Within DD-r²SCANH with spin-orbit coupling, Na2CdSe2 (space group Cmc21) is found to have a DD-r²SCANH direct–fundamental gap difference E_g,dir − E_g of 0.00 eV.